Calculated properties

Compound  System  Functional  Remark  Areal Bader charge density of the Cl [e/nm²]
fcc Cu(111)/Cl (12 atoms/nm²)/fcc Cu(111) interface  sequence from the lowest layer up, close-packed rows parallel, top and bottom leads aligned  DFT-r2SCAN  an idealized interface  -6.3
bcc-W(110)/fcc-Cu(111) interface at an interfacial Cl coverage of 7 atoms nm⁻²  from bottom to top, interface supercell of 14:18 surface cells, strain no more than 1.3%, close-packed rows 6° off those of the crystal before  DFT-r2SCAN  an idealized interface  -4.2